Relaxed structures from a DFT study of ZrCp(NMe2)3 adsorbed on hydroxylated monoclinic ZrO2(-111), with 4.5 bridging OH per nm²

They can include metastable forms and reference structures, such as a clean host or a free molecule. Learned potentials proposed many of the starting structures, and made any amorphous part.

A slab (C11H35N3O78Zr37), relaxed in r2SCAN+rVV10 with the first 45 atoms held:
164
Lattice="11.9703 0 0 -4.9808 11.1149 0 0 0 34" pbc="T T F"
H 0.136 2.003 5.001
H 6.455 5.707 5.001
H 0.808 9.414 5
H 7.439 2.711 5.131
H 1.79 6.416 5.131
H -3.862 10.115 5.135
O -0.314 2.757 5.399
O 6.005 6.461 5.4
O 0.357 10.167 5.4
O 7.946 3.331 5.665
O 2.297 7.037 5.664
O -3.355 10.739 5.665
O 10.665 0.424 6.316
O 5.014 4.129 6.315
O -0.636 7.834 6.316
O 4.149 0.677 6.63
O 8.146 0.699 6.563
Zr 9.684 2.355 6.648
O -1.501 4.382 6.631
O 2.496 4.404 6.561
Zr 4.033 6.059 6.648
O -3.155 8.109 6.562
O 4.819 8.087 6.63
Zr -1.617 9.764 6.647
Zr 3.741 2.632 7.046
Zr -1.91 6.337 7.046
Zr 4.411 10.042 7.046
Zr 6.226 0.108 7.101
Zr 0.575 3.813 7.1
Zr 6.894 7.518 7.101
O 1.75 2.014 7.175
O 8.07 5.719 7.178
O 2.42 9.424 7.178
Zr 0.501 0.4 7.405
Zr 6.821 4.106 7.405
Zr 1.17 7.811 7.405
O 5.89 2.14 7.743
O 0.24 5.845 7.743
O 6.559 9.55 7.743
O -0.659 2.231 8.026
O 5.661 5.936 8.027
O 0.011 9.641 8.027
O 8.57 3.07 8.241
O 2.919 6.775 8.241
O -2.731 10.48 8.24
O 3.795 3.009 8.978
O -1.865 6.696 8.988
O 4.472 10.427 8.999
O 6.691 0.188 9.316
O 1.019 3.898 9.307
O 7.355 7.598 9.339
O 0.242 0.317 9.546
O 6.569 4.017 9.543
O 0.913 7.728 9.544
Zr 5.567 2.024 9.839
Zr -0.092 5.733 9.835
Zr 6.21 9.46 9.892
O 4.249 0.469 10.022
O 4.918 7.877 10.023
O -1.405 4.163 10.074
Zr -0.275 2.336 10.177
Zr 6.04 6.037 10.164
Zr 0.394 9.751 10.16
Zr -2.679 10.967 10.247
Zr 8.62 3.529 10.279
Zr 2.971 7.264 10.252
O 9.747 1.728 10.43
O 4.087 5.44 10.39
O -1.57 9.134 10.393
Zr 8.459 0.144 10.61
Zr 2.777 3.873 10.561
Zr -2.88 7.57 10.585
O 1.783 1.883 10.861
O 8.104 5.532 10.921
O 2.468 9.294 10.884
O 7.297 1.98 11.099
O 1.645 5.695 11.091
O -3.993 9.417 11.124
O 4.552 2.944 11.408
O -1.108 6.608 11.418
O 5.237 10.319 11.505
O -0.242 2.756 12.229
O 6.078 6.493 12.191
O 0.439 10.185 12.169
O 3.327 7.336 12.372
O -2.32 11.083 12.383
O 8.948 3.569 12.543
O 8.165 0.083 12.734
O 2.438 3.753 12.66
O -3.242 7.448 12.676
Zr 1.53 1.77 13.005
Zr 7.813 5.465 13.042
Zr 2.175 9.177 13.006
O 0.259 0.18 13.332
Zr 7.673 2.02 13.346
Zr 2.133 5.788 13.302
Zr -1.056 6.976 13.345
O 0.939 7.573 13.258
Zr -3.541 9.494 13.298
Zr 4.556 3.256 13.357
O 6.58 3.86 13.444
O 5.702 1.441 13.573
Zr 5.262 10.697 13.57
O -1.484 8.908 13.725
Zr -1.259 3.615 13.844
O 0.196 5.198 13.822
O 4.172 5.228 13.784
Zr 4.958 7.245 13.768
O 6.499 8.898 13.845
Zr -0.686 10.962 13.763
O -2.323 5.467 14.048
O 3.975 9.133 14.038
O 3.289 1.793 14.146
O 9.774 1.628 14.217
O 0.501 2.579 14.741
O 1.059 9.988 14.691
O 6.697 6.317 14.761
O 2.983 6.838 15.026
O -2.523 10.544 15.012
H 7.196 6.985 15.244
H 1.04 3.124 15.321
H 2.064 0.21 15.416
H 2.509 7.585 15.409
H 1.471 10.495 15.41
O 7.607 1.866 15.452
H 6.758 1.857 15.94
H 8.045 4.268 15.874
H 7.302 10.005 15.929
H 0.164 0.658 15.961
N 5.329 10.73 16.116
N 10.063 3.637 16.182
H -0.186 4.91 16.204
H 5.355 8.623 16.249
H 9.157 5.557 16.326
C 6.769 10.842 16.387
C 8.909 4.507 16.494
H 3.766 9.364 16.505
Zr 9.367 1.531 16.569
C 4.83 9.483 16.694
H 4.496 0.547 16.838
C -0.713 4.197 16.852
H -0.027 3.403 17.15
C 5.463 0.756 17.284
H 1.451 9.873 17.326
H 8.591 4.407 17.54
H 7.007 10.827 17.453
C 1.504 10.937 17.514
C 5.885 2.008 17.787
H 5.315 2.928 17.764
H -0.984 4.743 17.756
H 5.004 9.418 17.774
C 7.56 0.491 18.146
C 7.167 1.851 18.336
N 10.277 1.715 18.481
H 3.382 11.107 18.672
H 5.697 10.769 18.804
H 7.703 2.595 18.905
H 9.715 3.721 18.886
C 10.675 0.604 19.329
C 10.168 2.861 19.368
H -0.288 0.755 19.744
H -0.818 3.174 19.748
H 9.992 0.495 20.188
H 9.552 2.621 20.248

The free adsorbate (C11H23N3Zr), relaxed in r2SCAN+rVV10:
38
C11H23N3Zr
Zr -0.297 -0.06 -0.023
C -2.398 -0.05 1.374
C -2.289 -1.366 0.862
C -2.507 -1.311 -0.534
C -2.745 0.033 -0.886
C -2.678 0.815 0.292
H -2.279 0.239 2.407
H -2.065 -2.251 1.44
H -2.478 -2.146 -1.216
H -2.939 0.396 -1.884
H -2.804 1.886 0.352
C 0.689 1.306 2.493
N 0.87 0.13 1.669
C 1.716 -0.847 2.313
H 0.226 1.069 3.464
H 1.65 1.801 2.704
H 0.051 2.04 1.989
H 1.294 -1.194 3.27
H 2.71 -0.428 2.538
H 1.851 -1.714 1.666
C 1.497 2.227 -0.888
N 0.147 1.706 -1.031
C -0.63 2.601 -1.859
H 2.021 2.27 -1.855
H 1.488 3.25 -0.481
H 2.089 1.608 -0.21
H -0.661 3.617 -1.433
H -0.198 2.695 -2.867
H -1.655 2.252 -1.969
C 1.875 -1.396 -1.606
N 0.646 -1.68 -0.889
C 0.346 -3.091 -0.937
H 1.807 -1.691 -2.664
H 2.729 -1.935 -1.169
H 2.111 -0.329 -1.581
H 0.192 -3.442 -1.97
H 1.171 -3.686 -0.519
H -0.551 -3.323 -0.362
